Simulation summary

wurtzite AlN doped with 16.7% Lu on the cation sites, (0001) film at -2% biaxial strain, one quasi-random Al40Lu8N48 cell, lowest unconstrained path found for polarization reversal in 48 formula units
functional: r2SCAN+rVV10
remark: not checked against measurements
activation barrier for ferroelectric switching: 78.7 meV per formula unit

FSG (SiOF) with 7 at.% F (modeled as Si₃₆F₈O₆₈), one Kr atom, at one cell's bottleneck, in a ring of 11 Si and 11 O atoms, centred 1.65 Å from the nearest atom of the undisturbed glass, closest contact Kr to F 2.71 Å
functional: transition-state theory on r2SCAN+rVV10
remark: not checked against measurements; the glass is a bond-switching model; uncertain by an order of magnitude or more; a real film may be far more permeable
log10 of that cell's dilute-gas permeability in mol/(m s Pa) at 200 °C: -28.8
log10 of that cell's dilute-gas permeability in mol/(m s Pa) at 400 °C: -24.5
log10 of that cell's dilute-gas permeability in mol/(m s Pa) at 900 °C: -20.1

4H-SiC, missing C atom next to a B dopant on a Si site (VC–BSi), on the hexagonal site of C and the quasi-cubic site of Si, net spin 1 μB at charge 0 and 0 μB at charge -1
functional: HSE06
remark: such values missed their lab check
emission linewidth at 0 K for hole capture by the -1 charge state: 0.39 eV

amorphous-phase HfO₂, θ(F) = 6.7 nm⁻², etch step *HfF4 + HCl(g) → *HfF4-Cl + H (on 1 O) (HCl splitting its H-Cl bond), at a site where one Hf atom starts bonded to O at 1.96, O at 2.03, O at 2.03, F at 2.16, F at 2.18, F at 2.25, F at 2.43 Å, 1.19 nm² cell
functional: HSE06-D3(BJ)//r2SCAN+rVV10
remark: not checked against measurements; one patch of a glass that a learned potential made; one site of one small amorphous model; other bonds change too; the product isn't quite the equation's; the surface is metastable, as it has a lower form
ΔE from the separated reactants to the product: -1.31 eV

IrAl (No. 221), free-standing (111) slab, 1.82 nm thick,, 21 atomic layers, both faces Al-terminated, 300 K, current along [1-21]
functional: PBEsol on rescaled r2SCAN geometries
remark: not checked against measurements
G_ball/W (ΔE_F = -0.2 eV): 11.5 G₀/nm
G_ball/W (ΔE_F = -0.1 eV): 9.82 G₀/nm
G_ball/W (ΔE_F = +0.1 eV): 7.77 G₀/nm
G_ball/W (ΔE_F = +0.2 eV): 6.90 G₀/nm

reaction Ta(NH3)Cp(CO)* → Ta(NH2)Cp(CO)* + H* on N-terminated ε-TaN(10-11)
functional: harmonic transition-state theory on RPBE//rev-vdW-DF2
remark: the barrier may be far too high, as the path may not begin at the reactant's lowest pose
log10(k_f/s⁻¹) at 200 °C: 8.9
log10(k_f/s⁻¹) at 300 °C: 9.7
log10(k_f/s⁻¹) at 400 °C: 10.3
log10(k_rev/s⁻¹) at 300 °C, per site at unit coverages: -7.1

OH-terminated α-Al₂O₃(0001) with 15.3 bridging OH nm⁻², band of the O-H stretch of hydrogen-bonded OH bonded to two Al and Hf (2 modes per cell) at the reacting site before the step O-HfCl3* + H2O → O-HfCl2(OH)* + HCl (earlier: HfCl4 binds at O-H and loses Cl as HCl), 1.4 nm² cell
functional: PBEsol
remark: such values missed their lab check in r2SCAN+rVV10
intensity-weighted mean harmonic frequency: 3170 cm⁻¹

bare Cu(111) versus methylated amorphous SiO2 (a model of SiOCH), with 2.8 Si-CH3 and 1.4 OH per nm², initial uptake of (cyclopentadienyl)tris(dimethylamido)hafnium with no inhibitor, precursor at 10 Pa
functional: transition-state theory on optB88-vdW//r2SCAN+rVV10 (no better than guessing on published processes)
remark: r2SCAN+rVV10 missed its lab check on sticking probabilities; first steps on ideal surfaces, not a film's selectivity; one patch of a glass that a learned potential made; the slab may have a lower form; this approach missed its lab check on selectivity; uptake on Cu(111) may be too high
log10 uptake rate on Cu(111) minus log10 uptake rate on SiOCH at 150 °C: -0.1
log10 uptake rate on Cu(111) minus log10 uptake rate on SiOCH at 250 °C: -0.8
log10 uptake rate on Cu(111) minus log10 uptake rate on SiOCH at 350 °C: -1.6

wurtzite GaN (P63mc), Li on Ga's site, charge -2, atom: N with 3 Ga at 1.88 to 1.89 Å and 1 Li at 2.03 Å, 2.0 Å from the defect
functional: r2SCAN ΔSCF
remark: such values missed their lab check
N 1s core-level shift relative to the perfect crystal: -1.76 eV
initial-state component of the nitrogen 1s XPS chemical shift, referenced to the defect-free host: -1.86 eV
screening contribution to the N 1s binding-energy shift with respect to the pristine crystal: 0.10 eV

gaseous SiMe3(OAc), name: (acetato)trimethylsilane
functional: PBE0-D3(BJ)//ωB97X-D3(BJ)
remark: not checked against measurements; the ion is at best metastable
adiabatic electron affinity: -0.88 eV
anion vertical electron detachment energy (VEDE): 1.29 eV

gaseous MnCp(NH2)⁻, quintet, anion of: amido(cyclopentadienyl)manganese
functional: ωB97X-D3(BJ)
ZPVE: 2.867 eV

indium zinc oxide (amorphous, 2 In per 1 Zn), O atom (bonded to 3 In; 2.35 Å from the defect) at interstitial H (charge -1; as a hydroxyl; nearest metals Zn at 2.3 Å, Zn at 2.5 Å, In at 2.7 Å, In at 2.9 Å and In at 2.9 Å)
functional: r²SCAN
remark: not checked against measurements; a learned potential made the glass; it may ionize in a larger cell; metals trap two of the electrons, and in HSE06 such forms are almost never as stable as charge +1; includes a lasting rearrangement of the glass; without the cell's charged background, about 0.2 eV higher per unit of positive charge; with the core hole its sign may differ
initial-state chemical shift of the O 1s binding energy from its mean in the defect-free film: -0.03 eV
O 1s BE shift (initial state only, same atom, defective minus pristine): 0.17 eV

hydrogen-passivated Si(100)-2×1 surface with one H bonded to each dimer Si atom, reaction Si-H* + ZrCl4 → Si-Cl* + ZrHCl3 (ligand's swap with surface hydrogen), 1.18 nm² cell
functional: HSE06-D3(BJ)//r2SCAN+rVV10 with a ωB97M-V cluster correction
remark: not checked against measurements
activation energy from the adsorbed state: 1.18 eV
relative energy of the TS (separated reactants = 0): 0.57 eV
reverse barrier from the adsorbed products: 0.34 eV
overall barrier E_b (biggest climb from any state to a downstream state, up to and including desorption): 1.71 eV

amorphous Si2N2O, reaction Si-N + HF → Si-F + H-N of one molecule with one Si-N bond, at one 1.73 Å bond picked for a low transition state, with the attacked Si bonded to 3 O and 1 N, and the leaving N to 3 Si at angles of 116° and 123° to the bond
functional: r2SCAN+rVV10
remark: a learned potential made the glass; other bonds change too; the highest of 2 saddles; the attacked bond doesn't fully break
ZPE(TS) − ZPE(free gas) − ZPE(empty glass): -0.02 eV

a-InGaZnO₄, In atom (neighbours O at 2.10, 2.13, 2.15, 2.23, 2.26 and 2.40 Å; nearest metal Zn at 3.07 Å; 4.02 Å from the defect) at an O vacancy holding one H (charge 0; as H on metal; the missing O was bonded to 1 In, 1 Ga and 1 Zn; nearest metals Ga at 1.6 Å, In at 1.8 Å, Ga at 2.6 Å, Ga at 3.5 Å and Ga at 3.6 Å)
functional: HSE06 on r2SCAN geometries
remark: a learned potential made the glass; the structure isn't a minimum in HSE06; this form is never the stable one in HSE06
site-projected s spin magnetisation (PAW sphere): 0.002 electrons
l = 1 projected spin population in the atom's PAW augmentation sphere: 0.001 electrons
d-orbital spin population in the atom's PAW sphere: 0.001 electrons

β-Ga2O3 (C2/m), Pb on Ga's site, in its lowest form at each charge
functional: HSE06
remark: not checked against measurements
ε(+/-) − E_v: 3.37 eV
pressure derivative of the (+1/-1) level position above the valence-band maximum: 29 meV/GPa
pressure coefficient of E_C − ε(+1/-1): 17 meV/GPa

reaction Mo((CH3)3CN)2(N(CH3)2)2* → Mo(CH3C(CH2)(CH3)N)((CH3)3CN)(N(CH3)2)2* + H* on Mo(110) precovered with 11.4 Si per nm², 1.75 nm² cell
functional: RPBE//rev-vdW-DF2
remark: the surface itself rearranges; the reactant is unbound in this method, so this means little
activation energy from the adsorbed reactant: 1.55 eV

MoOF₄ + SiH₂ → MoO(SiH₂F)F₃ (insertion, gas phase)
functional: PBE0-D3(BJ)//ωB97X-D3(BJ)
remark: the same calculation in ωB97M-V missed its lab check on transition metals' reaction enthalpies
molar reaction enthalpy Δ_rH at T = 298 K: -268.6 kJ mol⁻¹

Σ9 (114)[1-10] symmetric tilt grain boundary in bcc Nb
functional: LAK + Landauer transport
remark: the same calculation in r2SCAN missed its lab check; a lower structure may exist
RA product: 0.707 fΩ m²
mean electron reflectivity: 57.2 %
Landauer conductance per unit area: 0.8088 ×10¹⁵ S/m²

amorphous TiO₂ with 4.1 OH per 100 Å² of surface, reaction [C2H5O]* + MoO2Cl2 → Cl* + [C2H5O]MoO2Cl at a full inhibitor layer of ethanol (bound by EtOH + OH* → C2H5O* + H2O; 4.1 per nm²), 1.46 nm² cell
functional: HSE06-D3(BJ)//r2SCAN+rVV10
remark: not checked against measurements; one patch of a glass that a learned potential made
reaction energy from the separated reactants to the separated products: 0.02 eV

initially bare Si0.5Ge0.5(100), with buckled dimers (p(2×2)), after adsorbing 3.3 HF per nm², removal of one surface atom as SiF(g), 1.23 nm² cell
functional: RPBE//r2SCAN+rVV10
remark: not checked against measurements; an upper bound; one random arrangement of the alloy
removal energy of the most easily removed site found, with surface species providing any ligands: 4.54 eV

methyl-functionalized amorphous SiO₂ (model of SiOCH) with 2.8 Si-CH₃/nm² and 1.4 OH/nm², full inhibitor layer of (diethylamino)trimethylsilane (bound by SiMe3(NEt2) + H* → SiC3H9* + C4H11N), 1.45 nm² cell, 0.7 molecules per nm²
functional: r2SCAN+rVV10
remark: another form might fill its gaps; one patch of a glass that a learned potential made; the slab may have a lower form
mean Si-O bond length to the surface: 1.66 angstrom
mean Bader charge summed over the atoms of a molecule's largest adsorbed fragment: 0.87 e
change in the cell's dipole moment from the uninhibited surface (positive if its positive end points outward): 0.17 e Å

substitutional Mg on an In site with added H near the amorphous HfO₂/amorphous In₃GaZn₂O₈ interface, 3.2 Å into the amorphous In3GaZn2O8 from interface 1
functional: r²SCAN
remark: one site in one model; not checked against measurements
defect passivation energy, H₂ molecule reference, mid-gap Fermi level of amorphous In₃GaZn₂O₈ (negative = energy released): -1.51 eV

amorphous WO₃ with 4.1 × 10¹⁴ OH/cm² (model of W native oxide), MoCl5 adsorbed on a full inhibitor layer of butylphosphonic acid (bound by BuPO3H2 + OH* → PC4H10O3* + H2O; 1.4 per nm²), 1.46 nm² cell
functional: HSE06-D3(BJ)//r2SCAN+rVV10
remark: not checked against measurements; one patch of a glass that a learned potential made
energy of molecular adsorption, with negative values meaning bound: -1.24 eV

gas-phase dissociative ionization e⁻ + SiMeI → SiI + CH3⁺ + 2 e⁻
functional: B2GP-PLYP-D3(BJ)//ωB97X-D3(BJ)
remark: not checked against measurements
0 K thermochemical threshold energy: 12.71 eV

elementary step PF₃* → PF₂* + F* at the Co/Si-terminated (100) surface of CoSi
functional: RPBE//rev-vdW-DF2
activation energy from the adsorbed reactant: 0.91 eV
transition-state level on the energy profile, with the gas-phase reactant as zero: -0.39 eV

the reactant complex of the gas-phase ligand exchange MoO2I2 + AlH(CH3)2 → MoH(O)2I + Al(CH3)2I, singlet
functional: PW6B95-D3(BJ)//ωB97X-D3(BJ)
remark: not checked against measurements
H(298 K) − ΣH(free reactants, 298 K): -94.8 kJ mol⁻¹

substitutional Cl at the O site in a-InGaZnO with In:Ga:Zn = 1:3:2, at an O site originally bonded to Ga at 1.82 Å, Zn at 1.99 Å, Zn at 2.00 Å, Zn at 2.02 Å, Fermi level at the conduction band minimum, against ½Cl2 and ½O2
functional: HSE06 (relaxed in HSE06)
remark: a learned potential made the glass; not checked against measurements; one site in one model
defect formation energy, q = +1: 2.58 eV

HF₂⁻-induced splitting of Y(OH)F(H₂O)-OY(OH)₂(H₂O) (Y₂O₃ model cluster) at its Y–O bond under aqueous conditions, 3 further explicit waters, etchant at 1 mol/L, a path on which the metal first binds the new group
functional: LC-ωPBE-D3(BJ)/SMD//B3LYP-D4
remark: this method missed its lab check; rough, as its top isn't a saddle; the metal has fewer neighbors than in many solids, so may react far more easily than its film; the metal may hold too few waters; ωB97M-V's barriers on metals are below measured ones; forms with a further bridge, which can be much lower, were left out
ΔG‡(25 °C, largest rise from reactants or any earlier minimum): 39.7 kJ mol⁻¹
per-bond log10 TST rate (rate in s⁻¹) for 1 M etchant at T = 25 °C: 5.8

Se-site Fe in free-standing 2H-MoSe₂ single layer
functional: rev-vdW-DF2
thermodynamically stable charge state with the Fermi level at mid-gap: 0.00 e

wurtzite ZnO with Mg on 66.7% of the cation sites, (0001) film at +2% biaxial strain, one quasi-random Mg32Zn16O48 cell
functional: r2SCAN+rVV10
volume per cation site: 23.61 Å³
axial ratio c/a: 1.487
average internal parameter u: 0.4036
average biaxial film stress σ_f (compressive negative): 2.9 GPa

gaseous CuCl(PH3), name: chloro(phosphine)copper
functional: binary-encounter-Bethe (BEB) theory on Hartree-Fock orbitals with an ωB97M-V threshold
remark: not checked against measurements; Hartree-Fock's electronic state may differ from DFT's
k_ion (Maxwellian electrons, k_BT = 2 eV): 4e-16 m³/s
k_ion (Maxwellian electrons, k_BT = 3 eV): 2.8e-15 m³/s
k_ion (Maxwellian electrons, k_BT = 5 eV): 1.6e-14 m³/s
k_ion (Maxwellian electrons, k_BT = 10 eV): 7.5e-14 m³/s